Computed values

With r2SCAN + spin-orbit coupling, we obtain for hole-type charge carriers in Mg$_2$HfO$_4$ [No. 227] a thermoelectric power (TEP) at 300 K with doping of 1e+18 per cubic centimetre of 764 μV K⁻¹, a thermoelectric power (TEP) at 300 K with doping of 1e+19 per cubic centimetre of 565 μV K⁻¹, a thermoelectric power (TEP) at 300 K with doping of 1e+20 per cubic centimetre of 368 μV K⁻¹ and a thermoelectric power (TEP) at 300 K with doping of 1e+21 per cubic centimetre of 178 μV K⁻¹.
With HSE06 + spin-orbit coupling, we obtain for holes in SrMgB2O5 [P21/c] (remark: The holes are so heavy that they may hop rather than move in bands, which the calculation assumes) a thermoelectric power (TEP) at 300 K with doping of 1e+18 per cubic centimetre of 705 μV K⁻¹, a thermoelectric power (TEP) at 300 K with doping of 1e+19 per cubic centimetre of 507 μV K⁻¹, a thermoelectric power (TEP) at 300 K with doping of 1e+20 per cubic centimetre of 309 μV K⁻¹ and a thermoelectric power (TEP) at 300 K with doping of 1e+21 per cubic centimetre of 119 μV K⁻¹.
With HSE06 + spin-orbit coupling, we obtain for hole-type charge carriers in K$_3$(CO$_3$)F [No. 167] (remark: The holes are so heavy that they may hop rather than move in bands, which the calculation assumes) a thermoelectric power (TEP) at 300 K with doping of 1e+18 per cubic centimetre of 710 μV K⁻¹, a thermoelectric power (TEP) at 300 K with doping of 1e+19 per cubic centimetre of 512 μV K⁻¹, a thermoelectric power (TEP) at 300 K with doping of 1e+20 per cubic centimetre of 315 μV K⁻¹ and a thermoelectric power (TEP) at 300 K with doping of 1e+21 per cubic centimetre of 127 μV K⁻¹.
With HSE06 + spin-orbit coupling, we obtain for n-type conduction in AgGeNbO$_5$ [No. 15] a thermoelectric power (TEP) at 300 K with doping of 1e+18 per cubic centimetre of -528 μV K⁻¹, a thermoelectric power (TEP) at 300 K with doping of 1e+19 per cubic centimetre of -332 μV K⁻¹, a thermoelectric power (TEP) at 300 K with doping of 1e+20 per cubic centimetre of -159 μV K⁻¹ and a thermoelectric power (TEP) at 300 K with doping of 1e+21 per cubic centimetre of -70 μV K⁻¹.
Calculations on n-type conduction in C$_{10}$H$_8$AgClN$_2$ [No. 15] with r2SCAN + spin-orbit coupling (remark: The undoped crystal's own electrons and holes change the coefficient by 10 μV/K or more up to 10¹⁸ per cm³ at 900 K, and the second set's often at heavier doping and lower temperature too. Those values hang on the gap, and on giving electrons and holes the same relaxation time. r2SCAN usually makes a gap too narrow. HSE06 gives these bands a gap of 2.67 eV; The electrons are so heavy that they may hop rather than move in bands, which the calculation assumes) yield a thermoelectric power (TEP) at 300 K with doping of 1e+18 per cubic centimetre of -744 μV K⁻¹, a thermoelectric power (TEP) at 300 K with doping of 1e+19 per cubic centimetre of -546 μV K⁻¹, a thermoelectric power (TEP) at 300 K with doping of 1e+20 per cubic centimetre of -348 μV K⁻¹ and a thermoelectric power (TEP) at 300 K with doping of 1e+21 per cubic centimetre of -155 μV K⁻¹.
Calculations on hole-type charge carriers in Rb$_6$OBr$_4$ [No. 167] with HSE06 + spin-orbit coupling (remark: The holes are so heavy that they may hop rather than move in bands, which the calculation assumes) yield a thermoelectric power (TEP) at 300 K with doping of 1e+18 per cubic centimetre of 787 μV K⁻¹, a thermoelectric power (TEP) at 300 K with doping of 1e+19 per cubic centimetre of 589 μV K⁻¹, a thermoelectric power (TEP) at 300 K with doping of 1e+20 per cubic centimetre of 390 μV K⁻¹ and a thermoelectric power (TEP) at 300 K with doping of 1e+21 per cubic centimetre of 192 μV K⁻¹.
With HSE06 + spin-orbit coupling, we obtain for hole-type charge carriers in palladium(II) diphosphate (Pd$_2$P$_2$O$_7$) [No. 15] (remark: The holes are so heavy that they may hop rather than move in bands, which the calculation assumes) a thermoelectric power (TEP) at 300 K with doping of 1e+18 per cubic centimetre of 785 μV K⁻¹, a thermoelectric power (TEP) at 300 K with doping of 1e+19 per cubic centimetre of 586 μV K⁻¹, a thermoelectric power (TEP) at 300 K with doping of 1e+20 per cubic centimetre of 388 μV K⁻¹ and a thermoelectric power (TEP) at 300 K with doping of 1e+21 per cubic centimetre of 188 μV K⁻¹.
Calculations on n-type conduction in Li$_4$Ca$_2$MgSi$_2$N$_6$ [No. 12] with r2SCAN + spin-orbit coupling yield a thermoelectric power (TEP) at 300 K with doping of 1e+18 per cubic centimetre of -506 μV K⁻¹, a thermoelectric power (TEP) at 300 K with doping of 1e+19 per cubic centimetre of -310 μV K⁻¹, a thermoelectric power (TEP) at 300 K with doping of 1e+20 per cubic centimetre of -135 μV K⁻¹ and a thermoelectric power (TEP) at 300 K with doping of 1e+21 per cubic centimetre of -67 μV K⁻¹.
With HSE06 + spin-orbit coupling, we obtain for n-type conduction in strontium hexafluorozirconate (SrZrF$_6$) [No. 67] (remark: The electrons are so heavy that they may hop rather than move in bands, which the calculation assumes) a thermoelectric power (TEP) at 300 K with doping of 1e+18 per cubic centimetre of -765 μV K⁻¹, a thermoelectric power (TEP) at 300 K with doping of 1e+19 per cubic centimetre of -566 μV K⁻¹, a thermoelectric power (TEP) at 300 K with doping of 1e+20 per cubic centimetre of -368 μV K⁻¹ and a thermoelectric power (TEP) at 300 K with doping of 1e+21 per cubic centimetre of -171 μV K⁻¹.
Calculations on electrons in ZnGeAsP [I212121] with HSE06 + spin-orbit coupling yield a thermoelectric power (TEP) at 300 K with doping of 1e+18 per cubic centimetre of -477 μV K⁻¹, a thermoelectric power (TEP) at 300 K with doping of 1e+19 per cubic centimetre of -292 μV K⁻¹, a thermoelectric power (TEP) at 300 K with doping of 1e+20 per cubic centimetre of -145 μV K⁻¹ and a thermoelectric power (TEP) at 300 K with doping of 1e+21 per cubic centimetre of -50 μV K⁻¹.
With r2SCAN + spin-orbit coupling, we obtain for holes in Pb2ZrTiO6 [I4mm] a thermoelectric power (TEP) at 300 K with doping of 1e+18 per cubic centimetre of 495 μV K⁻¹, a thermoelectric power (TEP) at 300 K with doping of 1e+19 per cubic centimetre of 299 μV K⁻¹, a thermoelectric power (TEP) at 300 K with doping of 1e+20 per cubic centimetre of 123 μV K⁻¹ and a thermoelectric power (TEP) at 300 K with doping of 1e+21 per cubic centimetre of 35 μV K⁻¹.
Calculations on hole-type charge carriers in La$_5$O$_2$NS$_4$ [No. 12] with r2SCAN + spin-orbit coupling yield a thermoelectric power (TEP) at 300 K with doping of 1e+18 per cubic centimetre of 620 μV K⁻¹, a thermoelectric power (TEP) at 300 K with doping of 1e+19 per cubic centimetre of 421 μV K⁻¹, a thermoelectric power (TEP) at 300 K with doping of 1e+20 per cubic centimetre of 219 μV K⁻¹ and a thermoelectric power (TEP) at 300 K with doping of 1e+21 per cubic centimetre of 8 μV K⁻¹.
With r2SCAN + spin-orbit coupling, we obtain for electrons in AsPO5 [C2/c] a thermoelectric power (TEP) at 300 K with doping of 1e+18 per cubic centimetre of -464 μV K⁻¹, a thermoelectric power (TEP) at 300 K with doping of 1e+19 per cubic centimetre of -269 μV K⁻¹, a thermoelectric power (TEP) at 300 K with doping of 1e+20 per cubic centimetre of -105 μV K⁻¹ and a thermoelectric power (TEP) at 300 K with doping of 1e+21 per cubic centimetre of -30 μV K⁻¹.
With HSE06 + spin-orbit coupling, we obtain for hole-type charge carriers in strontium trisulfide (SrS$_3$) [No. 113] a thermoelectric power (TEP) at 300 K with doping of 1e+18 per cubic centimetre of 707 μV K⁻¹, a thermoelectric power (TEP) at 300 K with doping of 1e+19 per cubic centimetre of 509 μV K⁻¹, a thermoelectric power (TEP) at 300 K with doping of 1e+20 per cubic centimetre of 314 μV K⁻¹ and a thermoelectric power (TEP) at 300 K with doping of 1e+21 per cubic centimetre of 145 μV K⁻¹.
With HSE06 + spin-orbit coupling, we obtain for hole-type charge carriers in CsCl-type caesium auride [No. 221] a thermoelectric power (TEP) at 300 K with doping of 1e+18 per cubic centimetre of 270 μV K⁻¹, a thermoelectric power (TEP) at 300 K with doping of 1e+19 per cubic centimetre of 106 μV K⁻¹ and a thermoelectric power (TEP) at 300 K with doping of 1e+20 per cubic centimetre of 30 μV K⁻¹.
With r2SCAN + spin-orbit coupling, we obtain for hole-type charge carriers in Bi$_{14}$Mo$_5$O$_{36}$ [No. 5] (remark: The holes are so heavy that they may hop rather than move in bands, which the calculation assumes) a thermoelectric power (TEP) at 300 K with doping of 1e+18 per cubic centimetre of 748 μV K⁻¹, a thermoelectric power (TEP) at 300 K with doping of 1e+19 per cubic centimetre of 549 μV K⁻¹, a thermoelectric power (TEP) at 300 K with doping of 1e+20 per cubic centimetre of 351 μV K⁻¹ and a thermoelectric power (TEP) at 300 K with doping of 1e+21 per cubic centimetre of 152 μV K⁻¹.
Calculations on n-type conduction in 6R-plumbous iodide with HSE06 + spin-orbit coupling yield a thermoelectric power (TEP) at 300 K with doping of 1e+18 per cubic centimetre of -444 μV K⁻¹, a thermoelectric power (TEP) at 300 K with doping of 1e+19 per cubic centimetre of -253 μV K⁻¹, a thermoelectric power (TEP) at 300 K with doping of 1e+20 per cubic centimetre of -101 μV K⁻¹ and a thermoelectric power (TEP) at 300 K with doping of 1e+21 per cubic centimetre of -16 μV K⁻¹.
With HSE06 + spin-orbit coupling, we obtain for electrons in Rb2Pd3S4 [Fmmm] a thermoelectric power (TEP) at 300 K with doping of 1e+18 per cubic centimetre of -608 μV K⁻¹, a thermoelectric power (TEP) at 300 K with doping of 1e+19 per cubic centimetre of -411 μV K⁻¹, a thermoelectric power (TEP) at 300 K with doping of 1e+20 per cubic centimetre of -228 μV K⁻¹ and a thermoelectric power (TEP) at 300 K with doping of 1e+21 per cubic centimetre of -82 μV K⁻¹.
Calculations on n-type conduction in Na$_2$Cu$_4$S$_3$ [No. 12] with r2SCAN + spin-orbit coupling (remark: The undoped crystal's own electrons and holes change the coefficient by 10 μV/K or more up to 10¹⁸ per cm³ at 300 K, up to 10²⁰ at 600 K and up to 10²⁰ at 900 K, and the second set's often at heavier doping and lower temperature too. Those values, of which some even have their sign reversed, hang on the gap, and on giving electrons and holes the same relaxation time. r2SCAN usually makes a gap too narrow. HSE06 gives these bands a gap of 0.78 eV) yield a thermoelectric power (TEP) at 300 K with doping of 1e+18 per cubic centimetre of -83 μV K⁻¹, a thermoelectric power (TEP) at 300 K with doping of 1e+19 per cubic centimetre of -190 μV K⁻¹, a thermoelectric power (TEP) at 300 K with doping of 1e+20 per cubic centimetre of -82 μV K⁻¹ and a thermoelectric power (TEP) at 300 K with doping of 1e+21 per cubic centimetre of -34 μV K⁻¹.
Calculations on n-type conduction in BaAgAuSiTe$_4$ [No. 5] with r2SCAN + spin-orbit coupling (remark: The undoped crystal's own electrons and holes change the coefficient by 10 μV/K or more up to 10¹⁸ per cm³ at 300 K, up to 10¹⁹ at 600 K and up to 10²⁰ at 900 K, and the second set's often at heavier doping and lower temperature too. Those values, of which some even have their sign reversed, hang on the gap, and on giving electrons and holes the same relaxation time. r2SCAN usually makes a gap too narrow. HSE06 gives these bands a gap of 0.44 eV) yield a thermoelectric power (TEP) at 300 K with doping of 1e+18 per cubic centimetre of -408 μV K⁻¹, a thermoelectric power (TEP) at 300 K with doping of 1e+19 per cubic centimetre of -241 μV K⁻¹ and a thermoelectric power (TEP) at 300 K with doping of 1e+20 per cubic centimetre of -86 μV K⁻¹.
Calculations on hole-type charge carriers in BeZnSi$_2$P$_4$ [No. 82] with r2SCAN + spin-orbit coupling yield a thermoelectric power (TEP) at 300 K with doping of 1e+18 per cubic centimetre of 552 μV K⁻¹, a thermoelectric power (TEP) at 300 K with doping of 1e+19 per cubic centimetre of 357 μV K⁻¹, a thermoelectric power (TEP) at 300 K with doping of 1e+20 per cubic centimetre of 180 μV K⁻¹ and a thermoelectric power (TEP) at 300 K with doping of 1e+21 per cubic centimetre of 54 μV K⁻¹.
Calculations on hole-type charge carriers in MgZn$_2$O$_3$ [No. 9] with r2SCAN + spin-orbit coupling yield a thermoelectric power (TEP) at 300 K with doping of 1e+18 per cubic centimetre of 691 μV K⁻¹, a thermoelectric power (TEP) at 300 K with doping of 1e+19 per cubic centimetre of 494 μV K⁻¹, a thermoelectric power (TEP) at 300 K with doping of 1e+20 per cubic centimetre of 304 μV K⁻¹ and a thermoelectric power (TEP) at 300 K with doping of 1e+21 per cubic centimetre of 142 μV K⁻¹.
Calculations on n-type conduction in aluminum(III) oxide (Al$_2$O$_3$) [No. 12] with r2SCAN + spin-orbit coupling yield a thermoelectric power (TEP) at 300 K with doping of 1e+18 per cubic centimetre of -376 μV K⁻¹, a thermoelectric power (TEP) at 300 K with doping of 1e+19 per cubic centimetre of -188 μV K⁻¹ and a thermoelectric power (TEP) at 300 K with doping of 1e+20 per cubic centimetre of -56 μV K⁻¹.
With r2SCAN + spin-orbit coupling, we obtain for n-type conduction in scheelite-type silver(I) periodate (remark: The undoped crystal's own electrons and holes change the coefficient by 10 μV/K or more up to 10¹⁹ per cm³ at 600 K and up to 10¹⁹ at 900 K, and the second set's often at heavier doping and lower temperature too. Those values hang on the gap, and on giving electrons and holes the same relaxation time. r2SCAN usually makes a gap too narrow. HSE06 gives these bands a gap of 1.62 eV) a thermoelectric power (TEP) at 300 K with doping of 1e+18 per cubic centimetre of -365 μV K⁻¹, a thermoelectric power (TEP) at 300 K with doping of 1e+19 per cubic centimetre of -179 μV K⁻¹ and a thermoelectric power (TEP) at 300 K with doping of 1e+20 per cubic centimetre of -53 μV K⁻¹.